Task: estimate the transition-state theory on optB88-vdW//r²SCAN+rVV10 result for the reaction [C6H6N]* + Si2Cl6 → Cl* + [C6H6N]Si(SiCl3)Cl2 at a full inhibitor layer of aniline (bound by aniline → C6H6N* + ½ H2; 5.4 per nm²) on clean (111) facet of Cu (lateral cell area 1.48 nm², under 10 Pa of gas) (remark: not checked against measurements; a higher saddle may lie on the way; a surface atom is drawn up, over an unknown barrier; an inhibitor lifts off the surface, over an unknown barrier; an unconfirmed saddle; with estimated vibrations).
Answer: activation energy of the reaction from the adsorbed state, from the local Arrhenius slope at 400 °C 1.44 eV, log10 k_fwd (k_fwd in s⁻¹, adsorbed reactant) at 400 °C 2.2, log10 of the backward rate constant (s⁻¹) at 400 °C 1.4 and log10 of the reaction probability at 400 °C -12.0

Task: estimate the transition-state theory on HSE06-D3(BJ)//r²SCAN+rVV10 result for the reaction F* + HfCp(NMe2)3 → NMe2* + Hf(C5H5)F(NMe2)2 (HfCp(NMe2)3 = (cyclopentadienyl)tris(dimethylamido)hafnium) on amorphous HfO2 with 6.7 F per nm² (1.19 nm² cell, gas at 10 Pa) (remark: r2SCAN+rVV10 missed its lab check on sticking probabilities; one patch of a glass that a learned potential made; the saddle may be that of another motion; the slab has a lower form).
Answer: activation energy of the reaction from the adsorbed state, from the local Arrhenius slope at 250 °C 1.05 eV, log10 k_fwd (k_fwd in s⁻¹, adsorbed reactant) at 250 °C 4.9, log10 of the backward rate constant (s⁻¹) at 250 °C 7.6 and log10 of the reaction probability at 250 °C 0.0

Q: What does transition-state theory on r²SCAN+rVV10 give for the reaction Ru(acac)3 → C15H20O6Ru* + H* (by C-H scission; Ru(acac)3 = tris(acetylacetonato)ruthenium) at a full inhibitor layer of butanethiol (bound by BuSH → C4H9S* + ½ H2; 5.7 per nm²), less one molecule per cell, on bare Ru(0001) (1.57 nm² cell, gas at 10 Pa) (remark: not checked against measurements; with estimated vibrations)?
A: The activation energy of the reaction from the adsorbed state, from the local Arrhenius slope at 250 °C is 1.46 eV, the log10 of the frequency factor for reaction of the adsorbed molecule in s⁻¹ at 250 °C is 9.0, the log10 k_fwd (k_fwd in s⁻¹, adsorbed reactant) at 250 °C is -5.0 and the log10 of the reaction probability at 250 °C is -17.0.

Task: estimate the transition-state theory on optB88-vdW//r²SCAN+rVV10 result for the reaction Ru(CO)3(dmbd·H)* + H2 → Ru(CO)2(dmbd·H)(H2)* + CO on TiN(111), with a full layer of O in the places of the next N, and H on one O in three, carrying the product of O-H* + Ru(dmbd)(CO)3 → O-Ru(CO)3(dmbd·H)* (lateral cell area 0.93 nm², under 10 Pa of gas) (remark: not checked against measurements; includes a rearrangement of the surface).
Answer: activation energy of the reaction from the adsorbed state, from the local Arrhenius slope at 250 °C 0.63 eV and log10 k_fwd (k_fwd in s⁻¹, adsorbed reactant) at 250 °C 7.8

Task: estimate the transition-state theory on rev-vdW-DF2//r²SCAN+rVV10 result for the reaction MoOF3* + H2 → MoHOF2* + HF on amorphous Al2O3 at 7.2 OH per nm² with surface O-MoOF3* formed via O-H* + MoOF4 → O-MoOF3* + HF (lateral cell area 1.11 nm², under 10 Pa of gas) (remark: not checked against measurements; a lower path may exist; one patch of a glass that a learned potential made; the slab has a lower form).
Answer: activation energy of the reaction from the adsorbed state, from the local Arrhenius slope at 250 °C 1.31 eV, log10 k_fwd (k_fwd in s⁻¹, adsorbed reactant) at 250 °C -2.0, log10 of the backward rate constant (s⁻¹) at 250 °C 11.0 and log10 of the reaction probability at 250 °C -15.4

Task: estimate the transition-state theory on optB88-vdW//r²SCAN+rVV10 result for the reaction HfCpCl3 → C5H4Cl3Hf* + H* (by C-H scission; HfCpCl3 = trichloro(cyclopentadienyl)hafnium) at a full inhibitor layer of aniline (bound by aniline → C6H6N* + ½ H2; 2.7 per nm²) on clean (110) facet of W (lateral cell area 1.48 nm², under 10 Pa of gas) (remark: not checked against measurements; with estimated vibrations).
Answer: activation energy of the reaction from the adsorbed state, from the local Arrhenius slope at 250 °C 1.46 eV, log10 k_fwd (k_fwd in s⁻¹, adsorbed reactant) at 250 °C -1.8, log10 of the backward rate constant (s⁻¹) at 250 °C 7.1 and log10 of the reaction probability at 250 °C -12.4

Q: What does transition-state theory on r²SCAN+rVV10 give for the reaction Si-H* + Hf(NEtMe)4 → Si-NEtMe* + HfH(NEtMe)3 (Hf(NEtMe)4 = tetrakis(ethylmethylamido)hafnium) on α-cristobalite SiO2(101) with 4.9 Si-H per nm² (1.63 nm² cell, gas at 10 Pa) (remark: this method missed its lab check on sticking probabilities; an unconfirmed saddle; with estimated vibrations)?
A: The activation energy of the reaction from the adsorbed state, from the local Arrhenius slope at 250 °C is 0.48 eV, the log10 of the frequency factor for reaction of the adsorbed molecule in s⁻¹ at 250 °C is 8.7, the log10 k_fwd (k_fwd in s⁻¹, adsorbed reactant) at 250 °C is 4.1, the log10 of the backward rate constant (s⁻¹) at 250 °C is 11.2 and the log10 of the reaction probability at 250 °C is -9.2.